Cs4Au3 (space group I-43d)
functional: r²SCAN
density: 5.91 g/cm3
E_hull (compound itself excluded from the hull): 14 meV atom⁻¹
cohesion energy: 2.17 eV atom⁻¹
density of states at the Fermi level: 1.10 per eV per atom

triclinic Pd5Se8 (space group P-1)
functional: r²SCAN
volume: 25 Å^3/atom

tetragonal Be2GeN4Si (space group I-4)
functional: r²SCAN
volume: 9 Å^3/atom

orthorhombic Ir3Si4Y2 (space group Cmce)
functional: r²SCAN
volume: 16 Å^3/atom